| Formula | Symmetry | Case | Theory | WF [eV] |
|---|---|---|---|---|
| Mn6PtSi | P-6m2 | (11-20) face | DFT (r2SCAN) | 3.8 |
| LuTaRu4Sn2 | I41/amd | (211) surface | DFT (r2SCAN) | 3.9 |
| FeNi2Ge3 | Pnma | (0 0 1) face | DFT (r2SCAN) | 4.6 |
| Co2Rh | Pnma | (1 1 0) face | DFT (PBEsol) | 4.8 |
| HfAsSe | Immm | (0 0 1) face | r²SCAN+D4 | 4.9 |
| MnFeSi2 | P21 | (2 0 1) face | DFT (r2SCAN) | 4.7 |
| Zr2NI2 | P-3m1 | (0001) face | r²SCAN+rVV10 | 3.6 |
| Fe9Ge | C2 | (1 0 0) face, same facet, different termination | DFT (r2SCAN) | 4.5 |
| CoNi4Pt | Cmmm | (131) surface | DFT (r2SCAN) | 5.0 |
| NaTi2Se3 | P63/mmc | (10-12) face | DFT (r2SCAN) | 4.2 |
| HfZn | Pm-3m | (1 1 0) face | DFT (r2SCAN) | 4.3 |
| Th2Se3 | Pnma | (1 0 0) face | DFT (r2SCAN) | 3.7 |
| NbMoAs2 | P21/m | (0 1 1) face | DFT (r2SCAN) | 4.7 |
| Fe6CoPt2 | I4/mmm | (1 0 7) face | DFT (r2SCAN) | 4.6 |
| A15 Nb3Al | - | (3 1 0) face | DFT (r2SCAN) | 4.0 |
| Bi2Sb2Se3 | R-3m | (10-11) face | r²SCAN+rVV10 | 4.6 |
| Ta2MnB4 | Immm | (1 1 4) face | DFT (r2SCAN) | 4.0 |
| Cs2MgAu4 | Pnma | (101) surface | DFT (r2SCAN) | 2.2 |
| LuMn2Al4 | I4/mmm | (3 1 0) face | DFT (r2SCAN) | 4.1 |
| CoPdSi | P-62m | (10-10) surface | DFT (r2SCAN) | 4.7 |
| NiSi5 | P-3m1 | (10-11) face, spin-restricted | DFT (r2SCAN) | 4.8 |
| YCoSi | P4/nmm | (0 0 1) face | DFT (r2SCAN) | 2.5 |
| NbCrSn4 | F222 | (0 1 1) face | DFT (r2SCAN) | 4.1 |
| Sc2NiCu | P4/mmm | (1 0 2) face, spin-restricted | DFT (r2SCAN) | 3.5 |
| Mo4NH2 | Pbam | (101) surface | DFT (r2SCAN) | 4.3 |
| C15 CeNi2 | - | (1 0 0) face, spin-restricted | DFT (r2SCAN) | 3.1 |
| ScW2Re2C4 | P-3m1 | (01-12) face | DFT (r2SCAN) | 4.3 |
| CrAs | P63/mmc | (11-23) face | DFT (r2SCAN) | 4.6 |
| Mn2Ir2Al | I4/mmm | (1 0 7) face | DFT (r2SCAN) | 4.4 |
| BiInSe2 | R-3m | (10-14) surface | r²SCAN+rVV10 | 4.0 |
| Ni3SiH | Pm-3m | (1 1 0) face, spin-restricted | DFT (r2SCAN) | 4.8 |
| CuV8O20 | P-1 | (0 0 1) face | DFT (r2SCAN) | 5.2 |